| formula | symmetry | method | remark | ΔEf [eV atom⁻¹] | experiment |
|---|---|---|---|---|---|
| SrAlSi | P4/nmm | DFT-HSE06 | doubtful: it includes the strain energy of another functional's geometry | -0.29 | - |
| NaFeI₄ | I-4 | PET-OMat-S (machine-learned potential) | - | -0.67 | - |
| RbTlSe | R3m | r²SCAN+D3(BJ)-ATM | - | -0.87 | - |
| Ga4SiGe3O14 | R-3m | SevenNet-0 (machine-learned potential) | - | -1.72 | - |
| Zn₃Ga₃Si₂TaO₁₄ | P321 | DFT-r2SCAN | - | -2.26 | - |
| NiCu₃ | Pmmm | AM05 | - | 0.02 | - |
| KRhF₆ | R-3 | SevenNet-l3i5 (machine-learned potential) | - | -1.89 | - |
| Li2MgC2O6 | R-3m | MACE-MPA-0 (machine-learned potential) | - | -2.01 | - |
| Ba₂ZnO₂Cl₂ | C2/m | DFT-PBEsol | - | -2.34 | - |
| B₆P₂AsSb₃ | P3m1 | PET-OMat-S (machine-learned potential) | - | 0.20 | - |
| AgBS₂ | I-42d | rMS-RPBEl | - | -0.16 | - |
| Ti₄C₃N | Cmmm | DFT-PBEsol | doubtful: two programs disagree under PBEsol | -1.21 | - |
| Cu2HgBr3I | P1 | DFT-PBEsol | - | -0.44 | - |
| ZnAl4As4S | R3m | DFT (LDA) | - | -0.58 | - |
| In₅PAs₄ | Imm2 | DFT (LDA) | doubtful: it includes the strain energy of another functional's geometry | -0.19 | - |
| La₃Au₃Bi₂SbH₃ | R3 | DFT (LDA) | - | -0.74 | - |
| Ta3Rh5 | Cmmm | MACE-MPA-0 (machine-learned potential) | - | -0.55 | - |
| NbRuIr₂ | P4/mmm | DFT-PBEsol | - | -0.50 | - |
| LaInGaAl₂ | Cmcm | DFT-r2SCAN | - | -0.44 | - |
| HfTi₃Ga₄Sb₄ | I4mm | PET-OMat-S (machine-learned potential) | - | -0.31 | - |
| SnGe₄ | R3m | PBEsol+SOC | doubtful: it includes the strain energy of another functional's geometry | 0.04 | - |
| Cd₂Si₂PSbAs₂ | C2 | DFT-r2SCAN | - | -0.15 | - |
| LaZnAl | Ima2 | DFT-r2SCAN | - | -0.48 | - |
| ilmenite-type ZnTiO₃ | R-3 | r²SCAN+rVV10 | - | -2.71 | formation enthalpy -309.1 kcal/mol (298 K) |
| In₂B₅N₆P | R3m | r²SCAN+SOC | - | -0.12 | - |
| LaBiGa2O6 | R3 | DFT (LDA) | - | -2.50 | - |
| SrCaO₄ | P2/c | MS2 | doubtful: it includes the strain energy of another functional's geometry | -2.13 | - |
| Cs₅AuO₂Se | P4/mmm | DFT-r2SCAN | - | -1.19 | - |
| In₂GaAlAs₄ | I-4 | DFT-PBEsol | - | -0.28 | - |
| HfV₂Ga₄ | I4/mmm | MS-PBEl | - | -0.43 | - |
| TeSO₄ | Ima2 | DFT-PBEsol | - | -1.10 | - |
| LaInGe₂ | P-3m1 | DFT-HSE06 | - | -0.55 | - |